CGaOY (#166), -1.5% strain applied along the [1-100] axis
functional: r2SCAN
cell volume per atom: 13.5 Å³ per atom

Hg2SSe (#122), at the lattice parameters of Cd2SSe
functional: HSEsol
calculated energy band gap: 0.00 eV